Relaxed structures from a DFT study of the reaction OH* + AcOH → OAc* + H2O (surface group's replacement) on hydroxylated hexagonal La2O3(0001), with 10.0 OH per nm²

They can include metastable forms and reference structures, such as a clean host or a free molecule. Learned potentials proposed many of the starting structures, and made any amorphous part.

A slab (C2H14La36O61), relaxed in r2SCAN+rVV10 with the first 45 atoms held:
113
Lattice="11.7859 0 0 -5.893 10.2069 0 0 0 30" pbc="T T F"
O 1.963 1.134 6
O 5.891 1.134 6
O 9.82 1.134 6
O -0.001 4.536 6
O 3.927 4.536 6
O 7.856 4.536 6
O -1.966 7.938 6
O 1.963 7.938 6
O 5.891 7.938 6
La -0.001 2.267 6.603
La 3.928 2.267 6.603
La 7.856 2.267 6.603
La -1.965 5.67 6.603
La 1.963 5.67 6.603
La 5.892 5.67 6.603
La -3.93 9.072 6.603
La -0.001 9.072 6.603
La 3.928 9.072 6.603
O 3.926 0 8.106
O 7.855 0 8.106
O 11.784 0 8.106
O 1.962 3.402 8.106
O 5.891 3.402 8.106
O 9.82 3.402 8.106
O -0.002 6.805 8.106
O 3.926 6.805 8.106
O 7.855 6.805 8.106
La 1.96 1.131 9.585
La 5.888 1.131 9.585
La 9.817 1.131 9.585
La -0.005 4.533 9.585
La 3.924 4.533 9.585
La 7.853 4.533 9.585
La -1.969 7.936 9.585
La 1.96 7.936 9.585
La 5.888 7.936 9.585
O -0.004 2.265 10.241
O 3.924 2.265 10.241
O 7.853 2.265 10.241
O -1.968 5.668 10.241
O 1.96 5.668 10.241
O 5.889 5.668 10.241
O -3.933 9.07 10.241
O -0.004 9.07 10.241
O 3.924 9.07 10.241
O 5.879 1.052 12.011
O 1.895 1.162 12.041
O 9.888 1.177 12.039
O 5.887 7.923 11.961
O 3.974 4.572 12.101
O 7.783 4.578 12.082
O -1.911 7.889 12.131
O 1.93 7.905 12.131
O -0.002 4.552 12.26
La 3.904 2.218 12.679
La 7.861 2.223 12.683
La -2.055 5.632 12.738
La 2.037 5.642 12.749
La 5.885 5.775 12.726
La -3.974 9.086 12.745
La 0.004 9.082 12.664
La 3.991 9.113 12.75
La -0.006 2.23 12.822
O 5.868 2.787 14.187
O 5.989 9.858 14.177
O 2.477 3.212 14.319
O 9.2 3.267 14.343
O -4.016 7.164 14.323
O 4.011 7.283 14.329
O 3.648 0.172 14.44
O 8.115 0.273 14.395
H 5.876 3.646 14.679
O 0.026 8.713 15.031
O 1.704 5.834 15.135
O -1.654 5.879 15.104
O 5.841 5.209 15.227
O -0.092 2.332 15.359
La 5.89 7.832 15.736
La 5.902 0.823 15.759
La 1.963 1.342 15.757
La 3.672 4.626 15.848
La 8.062 4.745 15.795
La 9.597 1.426 15.894
La -2.037 8.008 15.875
La 2.081 8.008 15.897
La -0.014 4.612 16.144
O 4.159 2.317 16.672
O 7.375 2.564 16.714
O -4.132 9.371 16.788
O 4.42 9.475 16.792
O 3.868 6.64 17.244
O -3.829 6.653 17.313
O 0.029 6.902 17.273
O 1.782 9.993 17.323
O -1.916 3.649 17.379
O 1.812 3.581 17.382
H 4.4 2.223 17.604
H 3.89 9.388 17.592
H 7.293 2.383 17.657
H -4.024 9.047 17.687
O -1.351 9.669 17.663
H 7.267 0.05 18.154
H 3.889 6.726 18.2
H 0.01 7.164 18.197
H 2.125 3.42 18.275
H 9.603 3.628 18.301
H -3.782 6.591 18.27
C 4.834 0.039 18.759
O 5.541 1.068 18.821
H -1.636 8.559 19.97
C -1.64 9.648 20.022
H -2.683 9.967 20.107
H -1.102 9.994 20.902
